Q: What does r2SCAN on HSE06 geometries give for a pair made of a substitutional platinum impurity and a substitutional sulfur impurity in elemental silicon (charge 0, spin 1, about C3v symmetry) (remark: the ground state is unsure; sensitive to the k-mesh)?
A: The total spin-up minus spin-down population of the Pt atoms is 0.44 electrons, the total spin-up minus spin-down population of the S atoms is 0.04 electrons and the total spin-up minus spin-down population of the Si atoms is 1.51 electrons.

Task: estimate the r2SCAN ΔSCF on r2SCAN+rVV10 geometries result for a Br atom (bonded to H, and to Hf of the surface) of intact adsorbed HBr on HfO2(001) (monoclinic, fluorinated, bridging F: 7.6 nm⁻²) (coverage 0.95 per nm²) (remark: not checked against measurements; one of several forms of this termination; the surface is metastable, as it has a lower form; at best metastable, as a reacted form is lower).
Answer: chemical shift ΔEb of the bromine 3d5/2 binding energy relative to bromine bonded to hydrogen in HBr vapour -0.37 eV, Br 3d5/2 CLS in the initial-state approximation, relative to Br bonded to H in isolated HBr molecules 1.26 eV and Br 3d5/2 core-level shift minus its initial-state part, relative to Br bonded to H in gas-phase HBr -1.63 eV

Q: What does PBE0-D3(BJ)//ωB97X-D3(BJ) give for the SiH2(CH3)(N(CH3)2) + InH(CH3)2 product channel of the gas-phase SiH3N(CH3)2 + In(CH3)3 reaction (remark: not checked against measurements)?
A: The enthalpy barrier at 298 K with respect to the free reactants on the singlet potential energy surface is 72.8 kJ mol⁻¹.

Task: estimate the RPBE result for a regular Al-O bond near the interface of Al2O3 on Ge(001) (0.9 Å into the amorphous Al2O3 from interface 1, the upper (001) face of Ge against Al2O3, total charge 0, reaction: Al-O + H2O → Al-OH + H-O) (remark: one path at one site in one model; an end point may not be fully relaxed; the path dips below its start; not checked against measurements).
Answer: EIS relative to neutral site + H2O(g) 0.34 eV

Q: What does r2SCAN+rVV10 give for the band of the umbrella of CH3 bonded to O (one mode per cell) at the reacting site before the step OMe* → O* + CH3* (earlier: OMe is adsorbed alone) on pristine Ru(0001) slab (1.0 nm² cell) (remark: such values missed their lab check in r2SCAN+rVV10)?
A: The ω_harm is 1441 cm⁻¹ and the harmonic wavenumber with deuterium substituted for hydrogen is 1085 cm⁻¹.

Q: What does rev-vdW-DF2 give for the reaction IrH(PF3)4* → Ir(PF3)4* + H* on Ir(111) precovered with 5.6 CO per nm² (1.61 nm² cell) (remark: this method missed its lab check on clean surfaces' barriers; an adsorbed state may be short-lived; the barrier may be too high, as the path starts above the reactants' lowest state)?
A: The activation energy from the adsorbed reactant is 1.19 eV.

Task: estimate the HSE06 result for V_O near the interface of orthorhombic HfO2 with its (100) face on amorphous SiO2 (4.5 Å into the orthorhombic HfO2 from interface 2, at a site bonded to 3 Hf) (remark: one site in one model).
Answer: net spin moment, q = -1 1 μB, minimum Hf–Hf distance across the vacancy (q = -1) 3.39 Å and peak single-atom spin from Hirshfeld population analysis, on Hf, in the -1 charge state 0.27 μB

Q: What does DD-r2SCAN give for a pair made of a phosphorus-on-nitrogen substitution and hydrogen at an interstitial site in gallium(III) nitride (net spin 1 μB at charge 0 and 0 μB at charge -1, in a metastable form at charge -1) (remark: one charge is never the lowest (negative U); such values missed their lab check)?
A: The vertical optical ionization energy, electron to the conduction band, initial charge state -1 is 2.15 eV and the vertical PL energy, valence band hole captured by the defect at q = -1 is 1.54 eV.